First-principles data

Li3Ba2MgBi4 [P-4m2, no. 115] | r2SCAN+rVV10 | permittivity at 633 nm (ε1) 8.8 | permittivity at 633 nm (ε2) 3.5
CaRh6Se8 [R-3, no. 148] | r²SCAN | permittivity at 633 nm (ε1) 2.6 | permittivity at 633 nm (ε2) 18